DFT results

NiLi [P-6m2, No. 187] | DFT-r2SCAN | volume 11.0 A^3/atom